Computed values

crystal, case, theory, remark, isotropic ¹⁷O hyperfine coupling [MHz], principal ¹⁷O hyperfine value (smallest in size) [MHz], principal ¹⁷O hyperfine value (middle in size) [MHz], principal ¹⁷O hyperfine value (largest in size) [MHz]
"In-Ga-Zn oxide (amorphous, 1:2:1 metal atomic ratio)", "O atom (neighbours Ga at 1.85 Å (which has 4 O), Ga at 1.86 Å (3 O), Zn at 2.02 Å (4 O); 3.07 Å from the defect) at an O vacancy (charge +1; the missing O was bonded to 3 Ga; nearest metals Ga at 1.7 Å, Ga at 2.7 Å, Ga at 3.2 Å, Zn at 3.3 Å and Zn at 3.4 Å)", HSE06 on r2SCAN geometries, not checked against measurements; a learned potential made the glass; this form is never the stable one in HSE06, -68.2, -55.3, -55.5, -93.7
"In-Ga-Zn oxide (amorphous, 1:3:2 metal atomic ratio)", "O atom (neighbours Ga at 1.84 Å (which has 4 O), Ga at 2.05 Å (6 O), In at 2.16 Å (5 O); 3.23 Å from the defect) at an O vacancy (charge +1; the missing O was bonded to 1 In and 2 Zn; nearest metals In at 2.0 Å, Zn at 2.0 Å, Zn at 2.5 Å, In at 3.4 Å and In at 3.4 Å)", LAK on r2SCAN geometries, not checked against measurements; a learned potential made the glass; this form is never the stable one in HSE06, -33.4, -24.6, -24.7, -51.0
amorphous InGaZnO₄ (a-InGaZnO₄), "O atom (neighbours Ga at 1.82 Å (which has 3 O), Ga at 1.83 Å (4 O), In at 2.17 Å (6 O); 2.75 Å from the defect) at an O vacancy (charge +1; the missing O was bonded to 1 Ga and 3 Zn; nearest metals Ga at 1.6 Å, Zn at 2.0 Å, Zn at 2.7 Å, Zn at 2.8 Å and Ga at 3.6 Å)", DFT (r2SCAN), not checked against measurements; a learned potential made the glass; this form is never the stable one in HSE06, -28.8, -17.2, -17.6, -51.6
amorphous gallium zinc oxide with an atomic Ga:Zn ratio of 1:1, "O atom (neighbours Ga at 1.86 Å (which has 4 O), Ga at 1.88 Å (3 O), Zn at 1.96 Å (4 O); 3.07 Å from the defect) at an O vacancy (charge +1; the missing O was bonded to 2 Ga and 1 Zn; nearest metals Ga at 1.8 Å, Zn at 2.5 Å, Ga at 2.7 Å, Zn at 3.6 Å and Ga at 3.7 Å)", HSE06 on r2SCAN geometries, not checked against measurements; a learned potential made the glass; this form is never the stable one in HSE06, -69.2, -58.0, -58.6, -91.0
amorphous indium zinc oxide with an atomic In:Zn ratio of 1:5, "O atom (neighbours Zn at 2.02 Å (which has 4 O), Zn at 2.11 Å (3 O), In at 2.21 Å (5 O), In at 2.29 Å (5 O); 2.33 Å from the defect) at an O vacancy (charge +1; the missing O was bonded to 1 In and 3 Zn; nearest metals Zn at 1.7 Å, Zn at 2.3 Å, Zn at 2.4 Å, In at 2.6 Å and Zn at 3.3 Å)", HSE06 on r2SCAN geometries, not checked against measurements; a learned potential made the glass; this form is never the stable one in HSE06, -87.0, -70.0, -71.0, -120
amorphous Ga₂O₃ (a-Ga₂O₃), "O atom (neighbours Ga at 1.80 Å (which has 4 O), Ga at 1.81 Å (5 O), Ga at 1.89 Å (4 O); 2.72 Å from the defect) at an O vacancy (charge +1; the missing O was bonded to 3 Ga; nearest metals Ga at 1.7 Å, Ga at 1.9 Å, Ga at 2.4 Å, Ga at 3.3 Å and Ga at 3.6 Å)", HSE06 on r2SCAN geometries, not checked against measurements; a learned potential made the glass; this form is never the stable one in HSE06, -62.5, -55.0, -55.1, -77.2
amorphous Ga-Zn oxide (Ga:Zn = 1:2), "O atom (neighbours Zn at 1.83 Å (which has 3 O), Zn at 1.87 Å (4 O), Zn at 1.90 Å (3 O); 3.05 Å from the defect) at an O vacancy (charge +1; the missing O was bonded to 1 Ga and 3 Zn; nearest metals Zn at 1.6 Å, Zn at 1.9 Å, Zn at 2.2 Å, Ga at 3.2 Å and Zn at 3.2 Å)", LAK on r2SCAN geometries, not checked against measurements; a learned potential made the glass; this form is never the stable one in HSE06, -72.6, -62.4, -62.7, -92.8
amorphous In-Ga-Zn oxide (In:Ga:Zn = 1:1:2), "O atom (neighbours Ga at 1.78 Å (which has 3 O), Zn at 1.90 Å (4 O), In at 2.10 Å (5 O); 2.86 Å from the defect) at an O vacancy (charge +1; the missing O was bonded to 1 In and 2 Ga; nearest metals Ga at 1.8 Å, Ga at 1.8 Å, In at 2.3 Å, Zn at 3.1 Å and Ga at 3.4 Å)", HSE06 on r2SCAN geometries, not checked against measurements; a learned potential made the glass; this form is never the stable one in HSE06, -24.4, -15.5, -15.6, -42.1